Computed values

Hg5KCl11 in C2/m | r²SCAN+D3 | volume 27.1 Å³/atom
PtPdNi4 in C2/m | GGA-PBEsol | calculated band gap 0.00 eV